DFT results

We ran B2GP-PLYP-D3(BJ)//ωB97X-D3(BJ) on the F-loss channel forming IrO⁻ in DEA to gaseous IrOF (remark: not checked against measurements) and found that its thermochemical threshold energy at 0 K is 3.33 eV.
We ran ωB97X-D3(BJ) on the reactant complex of the gas-phase reaction Ru(cyclo[CHCHCHCHN])(EtCp) + C6H5OH → Ru(OC6H5)(EtCp) + cyclo[CHCHCHCHNH] (singlet; second reactant: a molecular model of a phenolic hydroxyl; surface modeled: an oxidised carbon mask, or a resist) and found that its Ru-N distance (bond that the reaction breaks) is 2.18 Å, its Ru-N Mayer bond order (bond that the reaction breaks) is 0.36, its H-O distance (bond that the reaction breaks) is 0.99 Å, its H-O Mayer bond order (bond that the reaction breaks) is 0.95, its Ru-O distance (bond that the reaction forms) is 4.28 Å and its Ru-O Mayer bond order (bond that the reaction forms) is 0.00.
We ran LAK ΔSCF on r2SCAN geometries on an O atom (neighbours Zn at 1.96 Å (which has 4 O), Zn at 2.09 Å (5 O), In at 2.16 Å (6 O), In at 2.18 Å (6 O)) in In-Ga-Zn oxide (amorphous, 5:1:3 metal atomic ratio) (quenched sample no. 1, free of defects) (remark: not checked against measurements; a learned potential made the glass) and found that its core-level O 1s binding-energy shift (relative to its element's mean in the defect-free film) is 0.13 eV.
When wurtzite GaN with germanium substituted on 6.25% of cation sites and a compensating cation-vacancy concentration of 2.08% of cation sites (stress-free, one Ga44Ge3N48 SQS, most favourable unconstrained ferroelectric reversal path identified in a cell of 48 f.u.) is calculated with r2SCAN (remark: not checked against measurements), the switching barrier is 95.8 meV per formula unit.
When the formation of the GeBr⁺/Br⁻ ion pair in electron collisions with free GeBr2 molecules is calculated with CCSD(T)//ωB97X-D3(BJ) (remark: not checked against measurements), the thermochemical threshold energy at 0 K is 7.41 eV.
We ran RPBE//r2SCAN+rVV10 on the reaction BH3(g) → BH2* + H* (dissociative adsorption; BH2 goes to the Ge atom and H to the Si atom) at two bonded surface atoms (bare Si and bare Ge) on Si(110) surface with its remaining dangling bonds terminated by H (1.25 nm² surface cell) (remark: not checked against measurements) and found that its adsorption energy before reaction (negative if bound) is -1.03 eV and its reaction energy (from the separated reactants to the product) is -1.23 eV.
We ran r2SCAN+rVV10 on the reaction Ge2H6(g) → GeH3* + GeH3* (dissociative adsorption; the two halves go to facing atoms of two dimer rows) at whichever two nearby dimer atoms give the lowest path (bare Si and bare Si) on adsorbate-free 2×1-reconstructed Si(001) surface in a 4-dimer simulation cell (1.18 nm² surface cell) (remark: this method missed its lab check on barriers; a spin crossing wasn't calculated; a state with two lone dangling bonds may have a lower, spin-polarized form; its electronic state is in doubt) and found that its reverse barrier is 2.17 eV.
When the V(O)-V(Sc) complex in cubic Sc2O3 (Ia-3) (most stable geometry for each charge state) is calculated with DD-r2SCAN (remark: not checked against measurements), the relaxation volume (charge -1, Fermi level at the valence band top) is 5.2 Å³, the relaxation volume (charge -1, Fermi level at the conduction band bottom) is 3.9 Å³, the slope of the formation energy with tensile biaxial strain in the (001) plane (charge -1, Fermi level at the valence band top, minimum over orientations) is -95 meV/%, the slope of the formation energy with tensile biaxial strain in the (001) plane (charge -1, Fermi level at the valence band top, maximum over orientations) is -57 meV/%, the slope of the formation energy with tensile strain under uniaxial stress along [110] (charge -1, Fermi level at the valence band top, minimum over orientations) is -73 meV/% and the slope of the formation energy with tensile strain under uniaxial stress along [110] (charge -1, Fermi level at the valence band top, maximum over orientations) is 30 meV/%.
We ran LAK on r2SCAN geometries on a Ga atom (bonded to 4 O; 2.86 Å from the defect) at interstitial H (charge +1; as a hydroxyl; nearest metals Ga at 2.4 Å, Ga at 2.6 Å, In at 2.6 Å, Ga at 2.8 Å and Ga at 2.9 Å) in In-Ga-Zn oxide (amorphous, 1:4:1 metal atomic ratio) (remark: such values missed their lab check; a learned potential made the glass; includes a lasting rearrangement of the glass) and found that its quadrupole coupling C_Q of ⁷¹Ga is 25.4 MHz.
When the gas-phase dissociative ionization e⁻ + ZnCl2(CO) → ZnCl2 + CO⁺ + 2 e⁻ is calculated with B2GP-PLYP-D3(BJ)//ωB97X-D3(BJ) (remark: not checked against measurements), the thermochemical threshold energy at 0 K is 14.20 eV.
We ran LAK on r2SCAN geometries on a Zn atom (bonded to 4 O; 2.64 Å from the defect) at an O vacancy (charge +2; the missing O was bonded to 4 Zn; nearest metals Zn at 2.4 Å, Zn at 2.5 Å, Zn at 2.6 Å, Zn at 2.6 Å and Zn at 3.3 Å) in amorphous In-Zn oxide (In:Zn = 1:3) (remark: such values missed their lab check; a learned potential made the glass; includes a lasting rearrangement of the glass; the sign means little, as η is near 1) and found that its quadrupole coupling C_Q of ⁶⁷Zn is -22.7 MHz.
We ran ωB97M-V//r2SCAN+rVV10 on AlCl3 adsorbed on a full inhibitor layer of (dimethylamino)trimethylsilane (bound by SiMe3(NMe2) + H* → SiC3H9* + C2H7N; 2.8 per nm²), less one molecule per cell, on amorphous SiO2 film surface with an areal OH density of 4.1/nm² (1.45 nm² supercell) (remark: not checked against measurements; one patch of a glass that a learned potential made; the slab has a lower form) and found that its molecular adsorption energy (negative if bound) is -1.50 eV.
We ran r2SCAN+rVV10 on Na adatom on free-standing graphene with a divacancy (adatom at its adsorption site, supercell with 70 sheet atoms) and found that its work function (on the atom's side) is 3.68 eV.
When the reaction Al(CH3)(Cp)* → Al(Cp)* + CH3* on Al/Ni-terminated NiAl(110) is calculated with harmonic transition-state theory on r2SCAN+rVV10//rev-vdW-DF2 (remark: the same calculation in rev-vdW-DF2 missed its lab check on barriers), the log10 of the forward rate constant in s⁻¹ (200 °C) is 9.0, the log10 of the forward rate constant in s⁻¹ (300 °C) is 9.5, the log10 of the forward rate constant in s⁻¹ (400 °C) is 9.8 and the log10 of the backward rate constant in s⁻¹ (300 °C, per site at unit coverages) is 7.5.
When a Pca2_1 HfO2 (011) slab in vacuum (8 cation layers) (Ps along c, 1 × (F⁻ adsorbed on the + face, F replacing O on the − face) per cell of area 37 Å²) is calculated with PBEsol on r2SCAN+rVV10 geometries (remark: not checked against measurements), the surface energy (mean of both faces, relative to the crystal and free HF and H2O at 0 K) is 1.0 J/m², the energy relative to the bulk monoclinic (P21/c) phase and free HF and H2O at 0 K is 336.3 meV per cation, the energy of the crystal that it was cut from relative to the bulk monoclinic (P21/c) phase is 60.0 meV per cation and the vacuum level at the polarization's positive face minus that at its negative face is 1.93 eV.
When OH⁻ attack on an AlF2(H2O)-OAl(OH)2(H2O) cluster representing Al2O3 with Al–O bond rupture in aqueous medium (1 M etchant, +3 explicit H2O, hydrolytic cleavage) is calculated with ωB97M-V/SMD//B3LYP-D4 (remark: this method missed its lab check; the change with temperature is unreliable; the metal has fewer neighbors than in many solids, so may react far more easily than its film; the metal may hold too few waters; ωB97M-V's barriers on metals are below measured ones; forms with a further bridge, which can be much lower, were left out), the Gibbs energy barrier at 80 °C (largest rise from the reactants or any minimum reached first) is 18.4 kJ/mol and the log10 of the Eyring rate per bond in s⁻¹ (80 °C, 1 mol/L of etchant) is 10.1.